Co3 Ga1 Mn2 (Cmmm, #65); r2SCAN meta-GGA; density: 8.36 g/cm³; energy above competing phases: 45 meV/atom; cohesive energy: 4.08 eV/atom; states at Fermi level: 0.43 per eV per atom
Mg3RuO6 (R-3); r2SCAN meta-GGA; density: 4.20 g/cm³; energy above competing phases: 59 meV/atom; cohesive energy: 4.96 eV/atom; states at Fermi level: 0.31 per eV per atom